h-MgO was studied in GW (G₀W₀@PBE), where its theoretical minimum direct band gap equals 5.452 eV. Experimentally, MgO (Fm-3m) has a band gap of 7.7 eV (approximate). Within DFT (PBEsol), MgGeAs2 in I-42d (on the lattice of MgSiAs2) is found to have an electron effective mass of 0.14 m_e.